Task: estimate the r2SCAN ΔSCF on HSE06 geometries result for a Hf atom (bonded to 5 O at 1.89 to 2.20 Å; 1.3 Å into the monoclinic HfO2 from the interface) in a stack of (001)-oriented monoclinic HfO2 on amorphous SiO2 (remark: atoms' shifts narrowly missed their lab check; one small model of the interface; the frozen core made Hf's shifts 21% too large in test molecules).
Answer: ΔE_B(Hf 4f) relative to the average inside monoclinic HfO2 0.00 eV

Task: estimate the HSE06 ΔSCF result for a Hf atom (bonded to 5 O at 1.99 to 2.12 Å; 2.4 Å from the defect's centre; 0.4 Å into the amorphous HfO2 from the interface) at an O vacancy (charge 0; 1.9 Å into the amorphous Al2O3 from the interface) in a stack of amorphous Al2O3 with an amorphous HfO2 overlayer (remark: atoms' shifts narrowly missed their lab check; one small model of the interface; the frozen core made Hf's shifts 21% too large in test molecules).
Answer: Hf 4f BE shift (reference: mean peak position inside the amorphous HfO2, defect absent) -0.26 eV

Task: estimate the r2SCAN ΔSCF result for Al on Hf's site next to a vacancy of O in monoclinic HfO2 (P21/c) (charge +1, on the O site with 3 Hf at 2.04 to 2.14 Å, atom: Hf with 6 O at 2.02 to 2.20 Å, 2.3 Å from the defect) (remark: such values missed their lab check, which had only other elements; the frozen core may make Hf's shifts 10 to 20% too large).
Answer: ΔBE(Hf 4f) vs. defect-free bulk 0.44 eV, initial-state component of the hafnium 4f XPS chemical shift, referenced to the defect-free host 0.44 eV and final-state term of the Hf 4f CLS (referenced to the defect-free bulk) 0.00 eV

Q: What does r2SCAN ΔSCF give for sulfur replacing oxygen (S_{O}) in HfZrO4 (#7) (polar orthorhombic phase, Hf and Zr in alternate (001) planes, charge +2, on the O site with 2 Hf at 2.04 to 2.13 Å and 1 Zr at 2.17 Å, atom: Hf with 6 O at 1.97 to 2.20 Å and 1 S at 2.45 Å, 2.4 Å from the defect) (remark: such values missed their lab check, which had only other elements; the frozen core may make Hf's shifts 10 to 20% too large)?
A: The ΔBE(Hf 4f) vs. defect-free bulk is 0.11 eV, the initial-state component of the hafnium 4f XPS chemical shift, referenced to the defect-free host is 0.19 eV and the final-state term of the Hf 4f CLS (referenced to the defect-free bulk) is -0.08 eV.